r2SCAN (CP2K, on a learned potential's structure, mesh ang: 28, transmission mesh ang: 130) gives the Σ9(221) copper grain boundary containing an interstitial oxygen impurity at position 1 a grain boundary specific resistivity of 0.819 fΩ m².